First-principles data

| Formula | System | Functional | Remark | Ground-state intrinsic atomic orbital (IAO) charge on the aluminum atom [e] |
|---|---|---|---|---|
| Al2SiO5-covered GaN(0001) | Al atom (bonded to 5 O at 1.75 to 2.06 Å; 4.5 Å into the amorphous Al2SiO5 from the interface at the Ga face (0001) of GaN) in a stack | hybrid DFT (HSE06) | one small model of the interface | 1.35 |